Compound  Space group  Case  Method  Calculated energy gap [eV]  expt.
Al2PAs  Cm  +1% uniaxial strain along [100]  PBE0  2.80  -
HfLi8O6  R-3  +2.4% biaxial strain in the (11-20) plane  GGA-PBEsol  5.32  -
carborundum (SiC)  Imm2  -  revPBE  0.00  SiC (2H, P63mc): band gap 3.2 eV
Zn7GeO8  Cm  -  HSE06@PBE  1.27  -
InAg4Mg3  R-3m  -0.5% biaxial strain in the (0001) plane  r2SCAN meta-GGA  0.00  -
CuPtCoTi  Pmmm  on the lattice of TiCoPtAl  GGA-PBE  0.00  -
Pt2ThGe2  P4/nmm  +2% biaxial strain in the (001) plane  r2SCAN+D3(BJ)  0.00  -
Cd6S4SeTe  P3m1  -  PBE0+D3(BJ)  1.23  -